Simulation summary

| formula | symmetry | theory | result |
|---|---|---|---|
| TaRhRu | P63/mmc | DFT-r2SCAN | density of states within about 0.2 eV of the Fermi energy 0.467 states/eV per atom |
| SnCdS2 | P4/mmm | LDA (VWN) | density of states within about 0.2 eV of the Fermi energy 0.191 states/eV per atom; ⟨v_F⟩ 6.946 10⁵ m/s |
| CrB-type ScSi | Cmcm | DFT-r2SCAN | density of states within about 0.2 eV of the Fermi energy 0.481 states/eV per atom; ⟨v_F⟩ 4.522 10⁵ m/s; free-carrier plasma energy averaged over all directions 4.000 eV; direction-averaged resistivity scaling figure of merit (ρ_0λ) 15.07 10⁻¹⁶ Ω m² |
| HfMoGe2 | Imm2 | DFT-HSE06 | density of states within about 0.2 eV of the Fermi energy 0.565 states/eV per atom; ⟨v_F⟩ 3.021 10⁵ m/s |
| BaPt2Cd | R-3m | DFT-r2SCAN | density of states within about 0.2 eV of the Fermi energy 0.444 states/eV per atom; ⟨v_F⟩ 6.652 10⁵ m/s |
| Hf3ZrPd2 | P4mm | DFT-PBEsol | density of states within about 0.2 eV of the Fermi energy 0.644 states/eV per atom; G_Hill 60.45 GPa; Young's modulus E in the Hill approximation 159.2 GPa; elastic stiffness c11 231.3 GPa; elastic stiffness c12 99.17 GPa; elastic stiffness c13 119.7 GPa |
| Ag3BiSe4 | P-43m | WC | density of states within about 0.2 eV of the Fermi energy 0.608 states/eV per atom |
| Ti3W2Zn | Cmmm | LDA (VWN) | density of states within about 0.2 eV of the Fermi energy 0.993 states/eV per atom |